First-principles data

| Crystal | System | Method | Remark | Result |
|---|---|---|---|---|
| amorphous In-Ga-Zn oxide (In:Ga:Zn = 4:1:1) | In atom (neighbours O at 2.07, 2.15, 2.18 and 2.19 Å; H at 1.82 Å; nearest metal Zn at 2.88 Å; 1.82 Å from the defect) at an O vacancy holding one H (charge -1; as H on metal; the missing O was bonded to 3 In; nearest metals In at 1.4 Å, In at 2.2 Å, In at 2.6 Å, In at 3.6 Å and Ga at 3.8 Å) | LAK on r2SCAN geometries | such values missed their lab check, which had only other elements; a learned potential made the glass; metals trap two of the electrons, and in HSE06 such forms are almost never as stable as charge +1; includes a lasting rearrangement of the glass | ¹¹⁵In quadrupolar coupling constant C_Q 343 MHz; EFG asymmetry parameter η 0.27 |
| (110)-cut slab of alpha-PbO2-type GeO2 (Pbcn) with 8 cationic layers and vacuum on both sides | indexed with a = 4.3 Å, b = 5.3 Å, c = 4.8 Å, no adsorbates | r2SCAN+rVV10 | not checked against measurements; the k-mesh can miss a band edge | E_ea relative to the bulk conduction-band edge (mean of both sides) 5.53 eV |